First-principles data

Mg2Ni2H5 (space group P4/mmm) / r2SCAN / states at the Fermi level per eV per atom of its element (Ni 3d) 0.27 / states at the Fermi level per eV per atom of its element (H 1s) 0.049